Computed values

cubic ZnS(110)/cubic SiGe(110) junction / r2SCAN+rVV10 (remark: not checked against measurements) / valence band offset (ZnS relative to SiGe) -1.79 eV / conduction band offset (ZnS relative to SiGe) 0.23 eV
tetragonal PdS(101)/cubic CdTe(110) junction / r2SCAN+rVV10 with HSE06 band edges / valence band offset (PdS relative to CdTe) -0.47 eV / conduction band offset (PdS relative to CdTe) -0.88 eV
Pnma Sr2Ge(001) on C2/m As2Te3(100) / r2SCAN+rVV10 with HSE06 band edges / valence band offset (Sr2Ge relative to As2Te3) 0.54 eV / conduction band offset (Sr2Ge relative to As2Te3) 0.66 eV
cubic PbSe(100)/tetragonal AlInP2(100) [zincblende (110)] junction / r2SCAN+rVV10 with HSE06 band edges / valence band offset (PbSe relative to AlInP2) 0.68 eV
cubic CdSe(110)/chalcopyrite CuAlTe2(110) junction / hybrid DFT (HSE06) / valence band offset (CdSe relative to CuAlTe2) -1.04 eV
polar orthorhombic ZrO2(210)/loellingite FeAs2(010) junction / r2SCAN+rVV10 with HSE06 band edges / valence band offset (ZrO2 relative to FeAs2) -2.02 eV / conduction band offset (ZrO2 relative to FeAs2) 2.15 eV
SiC(110) [F-43m]/cubic BP(110) junction / r2SCAN+rVV10 with HSE06 band edges / valence band offset (SiC relative to BP) -1.66 eV / conduction band offset (SiC relative to BP) -1.39 eV
monoclinic AlGa3N4(010) [wurtzite (11-20)]/anosovite-type Ta3N5(110) junction / r2SCAN+rVV10 with HSE06 band edges / valence band offset (AlGa3N4 relative to Ta3N5) -0.07 eV / conduction band offset (AlGa3N4 relative to Ta3N5) 1.42 eV